{"formula": "Sc2Pd9Zn", "sg": "P4/mmm", "xc": "r2SCAN meta-GGA", "volume per atom [A^3/atom]": 15.3}
{"formula": "SrRhSi", "sg": "P4/nmm", "xc": "r2SCAN+rVV10", "volume per atom [A^3/atom]": 24.3}